First-principles data

[HISS] V_O–2F complex near the a-SiO2/β-Ga2O3(-201) interface, site 1.0 Å deep in the β-Ga2O3 layer from interface 1 (remark: one site in one model; shallow levels aren't counted): stable charge across the gap of β-Ga2O3 = 0.00 e